Computed values

| crystal | case | method | remark | result |
|---|---|---|---|---|
| freestanding Hf0.5Zr0.5O2 membrane with (101) faces and 5 cation layers, derived from the centrosymmetric Pbcn polymorph | Miller indices referred to a 4.9 × 5.7 × 5.2 Å cell, alternating Hf and Zr planes, clean surface | one-shot HSE06 on r²SCAN+rVV10 orbitals and geometries | not checked against measurements; it may have no barrier to the lower form; only metastable; the k-mesh can miss a band edge | ionization potential (IP) at the face with the higher vacuum level 7.43 eV; ionization energy (IE) on the side with the lower vacuum energy 7.06 eV; EA (higher-vacuum-level surface) 2.02 eV; electron affinity χ at the face with the lower vacuum level 1.65 eV; calculated electronic band gap (counting any surface states) 5.4 eV |
| reaction [Pd(NH2OH)(H2O)3]²⁺ ⇌ [Pd(NH2OH)(OH)(H2O)2]⁺ + H⁺ in aqueous solution | ligand, in any protonation state: hydroxylamine | ωB97M-V/SMD//B3LYP-D4 with no outer waters and a literature proton hydration energy | this method missed its lab check; the method's mean absolute error on like measurements is 4.1 log units | pKa (25 °C) -2.9; standard molar Gibbs energy of reaction at 25 °C -16.8 kJ mol⁻¹ |
| cleavage of the Ge-O bond in the Ge model cluster Ge(GeH3)3-OH by aqueous HCl | direct reaction with 1 M pre-associated etchant without forming an adduct, 3 extra explicit solvent waters | B3LYP-D4/C-PCM | this method missed its lab check | Gibbs free energy rise ΔG (25 °C, between the two barrier-defining points of ωB97M-V) 38.9 kJ mol⁻¹ |
| oxygen vacancy with incorporated hydrogen near the interface between amorphous HfO2 and the amorphous In3GaZn2O8 beneath it | 6.4 Å into the a-In3GaZn2O8 from interface 1 | r²SCAN | one site in one model; a lower structure may be missing; the passivant doesn't stay bonded at the defect; a nearby site is lower; a lower state of another sort isn't counted; not checked against measurements | H binding energy with E_F at the valence band edge of a-In3GaZn2O8 (free-atom reference, positive = bound) 3.96 eV; H binding energy with E_F at midgap of a-In3GaZn2O8 (free-atom reference, positive = bound) 3.37 eV; binding energy E_b referenced to an isolated H atom, positive for a bound state, for the Fermi level at the conduction band minimum of amorphous In3GaZn2O8 2.78 eV |